Within PBEsol, LaScCu2O4 (space group P-3m1, No. 164) is found to have an electron band mass of 0.99 mₑ.
C54H58Si2 (space group P-1, No. 2) was studied in r²SCAN+D3(BJ), where its electron band mass equals 1.60 mₑ.